With r²SCAN, we obtain for SrTeO3 (#14) (nonmagnetic calculation) a formation energy of -2.07 eV/atom.
Calculations on Rb3Cu5O4 (P-1) with r²SCAN yield a formation energy of -0.90 eV/atom.
Calculations on InTi3O (#221) with r²SCAN yield a formation energy of -1.25 eV/atom.
Calculations on Al3YGe3 (#148) with r²SCAN yield a formation energy of -0.35 eV/atom.
With r2SCAN+rVV10, we obtain for TiNb5 (P-3m1) a formation energy of 0.02 eV/atom.
Calculations on Ti2N2BrF (P4mm) with r2SCAN+rVV10 yield a formation energy of -2.03 eV/atom.
With r²SCAN, we obtain for GeSi4Se4S2 (#119) a formation energy of -0.45 eV/atom.
Calculations on BeZn4S5 (#119) with HSE yield a formation energy of -0.99 eV/atom.
Calculations on RbB2PO6 (#122) with r²SCAN yield a formation energy of -2.52 eV/atom.
With r²SCAN, we obtain for W5B4C3 (P-6m2) a formation energy of -0.27 eV/atom.
With HSE, we obtain for ZnRu3Si4 (#118) a formation energy of -0.65 eV/atom.
Calculations on Ti2MnFe (Fm-3m) with r²SCAN yield a formation energy of -0.15 eV/atom.
Calculations on AlBe2AgO4 (#164) with r²SCAN yield a formation energy of -2.50 eV/atom.
Calculations on WRb2O2F4 (#11) with r²SCAN yield a formation energy of -2.89 eV/atom.
With r²SCAN, we obtain for Be2PtO3 (P42/mmc) a formation energy of -2.02 eV/atom.
Calculations on YCuGa6 (P4/mmm) with r²SCAN yield a formation energy of -0.32 eV/atom.
Calculations on NbDy2LiO6 (#146) with r²SCAN yield a formation energy of -3.33 eV/atom.
Calculations on LaSb (#187) with r²SCAN yield a formation energy of -1.28 eV/atom. In the lab, LaSb (NaCl type, Fm-3m) shows a formation enthalpy of -70.8 kcal/mol.
Calculations on SrRbAsO3 (#198) with GGA-PBEsol yield a formation energy of -2.03 eV/atom.
With GGA-PBEsol, we obtain for Zr2C (#136) a formation energy of -0.63 eV/atom.
Calculations on ScSbTe (P4/nmm) with r2SCAN+rVV10 yield a formation energy of -1.00 eV/atom.
Calculations on Li3Zn (Pm-3m) with r²SCAN yield a formation energy of -0.06 eV/atom.
With r²SCAN, we obtain for Ga12PdCe4 (#229) a formation energy of -0.64 eV/atom.
Calculations on Pd2Li2H5 (#123) with GGA-PBEsol yield a formation energy of -0.38 eV/atom.